NASICON NaO12P3Sn2 [R-3c, rhombohedral], sodium on the tin site (NaSn), growth conditions most conducive to defect formation by r²SCAN with HSE06 band edges (remark: further charges may be stable) → formation energy with Fermi level in mid gap 3.69 eV
SbSc4Te3 [I4/mmm, tetragonal] by r²SCAN+rVV10 → nearest neighbours (Sc–Sb) 2.84 Å, nearest neighbours (Sc–Te) 2.93 Å